| Compound | Functional | Remark | Result |
|---|---|---|---|
| Fm-3m ThGe(100) on P42/nmc HfO2(001) | r2SCAN+rVV10 | this method failed a lab check: work of separation | work of separation 1.46 J m⁻² |
| PbSe (100)/NiO (100) stack | r2SCAN+rVV10 | - | work of separation 0.94 J m⁻²; minimum distance across the interface d_min 2.76 angstrom; interface dipole potential -0.55 eV |
| Al5C3N (0001)/InVO4 (010) stack | r2SCAN+rVV10 | - | work of separation 1.14 J m⁻²; minimum distance across the interface d_min 1.89 angstrom; interface dipole potential -2.48 eV |
| Cmc21 WP2(010) on Ccce AuSn4(010) | r2SCAN+rVV10 | - | work of separation 1.16 J m⁻²; minimum distance across the interface d_min 2.40 angstrom; Φ(WP2) − Φ(AuSn4) 0.69 eV |